Calculated properties

r2SCAN+rVV10//rev-vdW-DF2 run on reaction Ru(EtCp)(dmpd)* + O* → Ru(EtCp)* + CH3C(CH2)CHC(CH3)CH2O* on Ru(10-11), dmpd: 2,4-dimethylpentadienyl (remark: this method puts whole depositions too far uphill) finished: reaction energy E_rxn, non-interacting separate adsorbates = -2.39 eV
r²SCAN run on silicon carbide (SiC) (P6_3mc, #186), Ge replacing Si at an edge-type threading dislocation with an a-type Burgers vector, 4H polytype, Burgers vector 1/3⟨11-20⟩, line along [0001], glide plane (1-100), lowest core structure found, one defect per 10.1 Å of line finished: shortest interatomic distance to Ge at the core in charge state 0 = 1.96 Å, Loewdin partial charge of the germanium atom at the dislocation core, for overall defect charge 0 = 0.70 e, lowest-energy site to core center distance (q = 0) = 0.9 Å, excess Voronoi volume of its most stable site in the clean dislocation core, for charge state 0 = 36.3 %